* Zn2Si in Fm-3m: PET-MAD-S 1.6 (machine-learned potential) bulk elastic modulus 73 GPa